- cubic perovskite lanthanum scandate (space group No. 221): rev-vdW-DF2 heat of formation -3.6 eV per atom
- Hf4C3N (space group No. 166): DFT-PBEsol heat of formation -1.3 eV per atom
- VPtSi (space group F-43m): AM05 (remark: doubtful: it includes the strain energy of another functional's geometry) heat of formation -0.4 eV per atom
- zinc germanium nitride (ZnGeN2) (space group No. 156): DFT-PBE heat of formation 0.0 eV per atom